First-principles data

Formula & Theory & Remark & log10 of the desorption rate constant in s⁻¹ at 200 °C & log10 of the desorption rate constant in s⁻¹ at 300 °C & log10 of the desorption rate constant in s⁻¹ at 400 °C \\
\hline
adsorbed H$_2$ on Ru(10$\bar{1}$1) & detailed balance with unit sticking on optB88-vdW//rev-vdW-DF2 & the same calculation in rev-vdW-DF2 missed its lab check on binding energies; some starts fell apart, so it may be short-lived & 9.6 & 10.4 & 10.9 \\
SiI3OCH(CH3)2 adsorbed on Si/Ti-terminated C54-TiSi2(131) (axes a < b < c) & detailed balance with unit sticking on rev-vdW-DF2 & this method missed its lab check on binding energies; an adsorbate has partly split; some starts fell apart, so it may be short-lived & -12.3 & -7.0 & -3.3 \\
atomic Cl adsorbed on Mo/Si-terminated tetragonal MoSi2(110) & detailed balance with unit sticking on RPBE//rev-vdW-DF2 & the same calculation in rev-vdW-DF2 missed its lab check on binding energies & -20.3 & -14.3 & -10.1 \\
adsorbed CHCCCH on Mo(110) & detailed balance with unit sticking on optB88-vdW//rev-vdW-DF2 & the same calculation in rev-vdW-DF2 missed its lab check on binding energies & -40.1 & -29.9 & -22.7 \\
WO2F2 adsorbed on W(110) & detailed balance with unit sticking on optB88-vdW//rev-vdW-DF2 & the same calculation in rev-vdW-DF2 missed its lab check on binding energies & -21.0 & -14.3 & -9.6 \\
adsorbed H$_2$ on Rh(211) & detailed balance with unit sticking on r²SCAN+rVV10//rev-vdW-DF2 & the same calculation in rev-vdW-DF2 missed its lab check on binding energies; the slab's lower magnetic state isn't used & 6.5 & 7.8 & 8.7 \\
BH$_2$N(C(CH$_3$)(NCH$_3$))(CH$_3$)(ad) on the iridium (111) crystal face & detailed balance with unit sticking on optB88-vdW//rev-vdW-DF2 & the same calculation in rev-vdW-DF2 missed its lab check on binding energies; a bond is so stretched that an adsorbate may be little more than its pieces; some starts fell apart, so it may be short-lived & -8.1 & -3.1 & 0.4 \\
Al(N(CH3)2)2Cp adsorbed on Al-terminated γ-TiAl(110) & detailed balance with unit sticking on rev-vdW-DF2 & this method missed its lab check on binding energies & -6.2 & -1.5 & 1.7 \\